First-principles data

1. LiMnBi (space group P4/nmm): HSE06 hybrid DFT (remark: not the ground state) computed band gap 0.00 eV
2. Ta5Rh (space group Cmmm): HSE06 hybrid DFT (remark: without LO-TO splitting) top optical phonon 195 cm⁻¹